Simulation summary

Calculations on the recoil ejection of HfF from the surface of F-substituted a-HfO₂ that started with 6.7 OH per nm², with 5.0 F per nm² replacing OH (kick along the outward normal to the group HfF as a whole with ligands that it shared with its neighbours, which has 5 Hf-O and 1 F-Hf bonds to the surface and whose Hf lies 4.36 Å below the highest atom, 1.19 nm² cell at 0 K) with r²SCAN (remark: not checked against measurements; a learned potential made the glass) yield a frozen-geometry removal energy E_rem of neutral HfF of 19.92 eV.